| compound | space group | case | functional | remark | result |
|---|---|---|---|---|---|
| Sc$_2$Si$_4$O$_{11}$ | C2 | - | HSE | - | theoretical energy gap 6.46 eV |
| Zr$_3$Ta$_2$Ge$_3$ | P6$_3$/mcm | (0001) face | r²SCAN | - | surface energy 2.09 J m-2 |
| SmNiB$_4$ | Cmmm | (201) face, spin-restricted | r²SCAN | - | surface energy 1.78 J m-2 |
| VTe$_4$ | P4/mcc | - | HSE | - | theoretical direct gap E$_g$^dir 0.64 eV |
| tetragonal ZrMnCo₄ZnSn | P4/mmm | - | r²SCAN | - | density 8.51 g cm⁻³; ΔE vs. competing phases 143 meV per atom; cohesive energy E$_c$ 4.19 eV per atom; Fermi-level density of states 0.38 per eV per atom |
| BiPtSe | P2$_1$3 | (210) face | r2SCAN+rVV10 | - | surface energy 0.76 J m-2 |
| Ti3Mn4FeCo4Ge4 | R3m | - | r²SCAN | - | average volume per atom 12.1 Å³/atom |
| CaMgZn$_2$O$_4$ | Cmc2$_1$ | - | r²SCAN | without LO-TO splitting | highest-frequency Γ mode without LO–TO splitting 551 cm-1 |
| In$_3$O$_3$F$_2$ | C2/m | - | HSE | - | formation enthalpy -1.82 eV per atom |
| BiNbO$_4$ | C2/c | gap: HSE06, wavelength: 450, thickness: 500 | an independent-particle absorption spectrum (r2SCAN, shifted to HSE06's gap) | - | theoretical optical absorption edge minus bandgap 0.10 eV; index of refraction at 450 nm 2.60; birefringence value (Δn) at λ = 450 nm 0.247 |
| ordered NiGe$_{0.5}$Si$_{0.5}$ | P2$_1$/m | - | r²SCAN | - | magnetic moment 0.00 μ_B/atom |
| CsKSb | P6$_3$/mmc | - | r2SCAN+rVV10 | - | bulk modulus B$_0$ 17 GPa |